DFT results

| formula | symmetry | method | remark | result | observed |
|---|---|---|---|---|---|
| Zr2ScSb | Cmcm | r2SCAN meta-GGA | - | unscreened free-carrier plasma energy ħω_p 2.67 eV; smallest principal value of unscreened ħω_p 2.19 eV; lowest bulk plasmon energy 16.55 eV; absorptance averaged over the solar spectrum in the opaque limit 47 %; VLT (10 nm film) 29 %; hyperbolic bandwidth 0.00 eV | - |
| Ni2MnMo | I4/mmm | r2SCAN meta-GGA | - | theoretical E_gap 0.0 eV | - |
| FeNaK3Cl6 | C2/c | r2SCAN+U+rVV10 | elastically unstable | density ρ 2.43 g/cm^3 | FeNaK3Cl6 (rinneite, R-3c): density = 2.34 g/cm³ |
| K2TiAt6 | Fm-3m | r2SCAN+rVV10 | - | mean Bader effective charge Q_B of K 0.87 e; mean Bader effective charge Q_B of Ti 1.62 e; mean Bader effective charge Q_B of At -0.56 e | - |